{"formula": "RuAl2", "sg": "I4/mmm", "experiment": "RuAl2 (Fddd): density = 6.206 g/cm³ (X-ray)", "xc": "r2SCAN meta-GGA", "cell parameter a [Å]": 3.122, "unit-cell edge length c [Å]": 8.438, "crystallographic density Dx [g/cc]": 6.260, "⟨dNN⟩ [Å]": 2.584}